Simulation summary

With r2SCAN meta-GGA, we obtain for LiDyPd6O8 in Pm-3 a density of 8.25 g/cm³, an energy above competing phases of 7 meV/atom and a states at Fermi level of 0.14 per eV per atom.
With r2SCAN meta-GGA, we obtain for the Sc3Rh4Ga(01-18) surface in R-3m, No. 166 a work function of 4.09 eV.
With r2SCAN meta-GGA, we obtain for LaNiAs in P63/mmc, No. 194 a net magnetic moment of 0.00 μB per atom.
Calculations on FeCo3B4 in Pm, No. 6 with r2SCAN meta-GGA yield a density of 7.46 g/cm³, an energy above competing phases of 26 meV/atom, a cohesive energy of 5.71 eV/atom and a states at Fermi level of 0.27 per eV per atom.
Calculations on the (100) surface of Ti5Ge2Si2 in Cmce with r2SCAN meta-GGA yield a work function of 4.97 eV.
With the study of a defect (r2SCAN+rVV10, against HSE06's band edges), we obtain for a C dopant on a N site in wurtzite-derived MgGeN2 a defect's formation energy in mid-gap, under the growth that favours it of 2.55 eV.
Calculations on Sc15W16MoN48 in P1, No. 1 with r2SCANh (remark: the magnetic order is undecided) yield a net magnetic moment of 0.04 μB per atom.
With r2SCAN meta-GGA, we obtain for Gd3Al in Pm-3m, No. 221 a density of 7.44 g/cm³, an energy above competing phases of 39 meV/atom, a cohesive energy of 4.13 eV/atom and a states at Fermi level of 0.67 per eV per atom.
With r2SCAN meta-GGA, we obtain for Zr6O in P-31m, No. 162 a bulk modulus of 116 GPa.
With r2SCAN meta-GGA, we obtain for Sc4Se3S in Cmmm, No. 65 a surface energy of the lowest termination of the easiest face of 0.41 J/m² and a work function of the lowest termination of the easiest face of 2.97 eV.
Calculations on NaAlP2S6 in Fdd2, No. 43 with an optimally tuned hybrid (PBE-based) yield a calculated excess of the least direct gap over the band gap, by the optimally tuned hybrid of 0.07 eV, a tuned share of exact exchange at short range of 32.4 % and a spread of the Wannier function that it's tuned on of 3.75 Å².
Calculations on the Y24AgAl7O48(021) surface in Cm, No. 8 with r2SCAN meta-GGA yield a surface energy of 1.13 J/m².
Calculations on Cu2ZnSnSe4 in I-42m with r2SCAN meta-GGA yield an energy of the cheapest swap of two unlike atoms of 0.13 eV.
Calculations on the (221) surface of Sc2CdGe2 in P4/mbm with r2SCAN meta-GGA yield a work function of 4.02 eV.
With optB86b-vdW, we obtain for Ta3Nb2 in I4/mmm, No. 139 a volume of 17.8 Å³ per atom.
Calculations on delta′-NbN in P63/mmc with r2SCAN meta-GGA yield a density of 8.33 g/cm³, a cohesive energy of 6.92 eV/atom and a states at Fermi level of 0.172 per eV per atom. As measured, NbN (cubic, Fm-3m) has a density of 8.47 g/cm³ (298 K). As measured, NbN (phase not stated) has a cohesive energy of 347 kcal/mol.
With r2SCAN meta-GGA, we obtain for SrRhBi2 in Immm, No. 71 a calculated band gap of 0.00 eV.
Calculations on ZrW2O8 in C2/c with G0W0@r2SCAN, before the exciton yield a calculated band gap by G0W0, before the exciton of 5.60 eV.
Calculations on the RuAl2(105) surface in I4/mmm, No. 139 with r2SCAN meta-GGA yield a work function of 4.27 eV.
Calculations on YSbSe3 in Pnma, No. 62 with the study of doping limits (r2SCAN+rVV10, against HSE06's band edges) yield a p-type doping limit above the valence-band top of -0.13 eV, a n-type doping limit below the conduction-band bottom of 0.95 eV and a higher doping limit of 0.95 eV.
Calculations on the Th2NiRu(20-1) surface in P21/m, No. 11 (without spin polarization) with r2SCAN meta-GGA yield a work function of 2.78 eV.
With r2SCAN meta-GGA, we obtain for ScCuGe in Pnma, No. 62 a formation energy of -0.69 eV per atom.
With a fit to the RPA's screening (on r2SCAN's bands), we obtain for ZnGaAsS in Pmn21, No. 31 an inverse range of the screening of 1.23 Å⁻¹.
With r2SCAN meta-GGA, we obtain for CaLaAuSi3 in Fmmm, No. 69 a bulk modulus of 87 GPa.
With r2SCAN meta-GGA, we obtain for the neutral Pt vacancy in NaPt4S8 in R-3m, No. 166 (Pt-rich chemical potentials) a formation energy of 0.88 eV.
Calculations on the ScTiN2(001) surface in I41/amd, No. 141 with r2SCAN meta-GGA yield a work function of 2.47 eV.
With r2SCAN meta-GGA, we obtain for the (11-24) surface of SrAcAl in P63/mmc a surface energy of 0.71 J/m².
Calculations on the Pr2MgSi2(201) surface in P4/mbm, No. 127 with r2SCAN meta-GGA yield a work function of 3.47 eV.
Calculations on the ScZr2N3(010) surface in Immm, No. 71 with r2SCAN meta-GGA yield a work function of 1.93 eV.
With r2SCAN meta-GGA, we obtain for the neutral Al vacancy in Nb5Al2C3 in R-3m, No. 166 a change of the net moment by a vacancy of 0.00 μB.
With r2SCAN meta-GGA, we obtain for Th3Ni4Ge4 in Immm, No. 71 a calculated band gap of 0.00 eV.
Calculations on GeSi7 in P-43m, No. 215 with r2SCAN meta-GGA yield a density of 2.73 g/cm³, an energy above competing phases of 4 meV/atom and a cohesive energy of 4.57 eV/atom.